First-principles data

We ran r2SCAN+rVV10 on the reaction [C4H9S]* + Co(CO)3(NO) → [C4H9S]Co(CO)2(NO)* + CO at a full inhibitor layer of butanethiol (bound by BuSH → C4H9S* + ½ H2; 6.1 per nm²), less one molecule per cell, on bare Cu(111) (1.48 nm² cell) and found that its reacting Co-S distance at the transition state is 2.35 Å and its reacting Co-C distance at the transition state is 2.44 Å.